At the HSE06 on r2SCAN geometries level, the recoil ejection of HfCl from the surface of reconstructed, initially unterminated m-HfO₂(001) with 2 Cl substituting for each O (2.8 per nm²) (outward normal kick, whole HfCl moiety with shared ligands, anchored by 5 Hf-O, 1 Hf-Cl and 1 Cl-Hf bonds, Hf 3.62 Å below the highest atom, 1.06 nm² cell, 0 K) (remark: not checked against measurements) shows a frozen-geometry removal energy E_rem of neutral HfCl of 20.77 eV.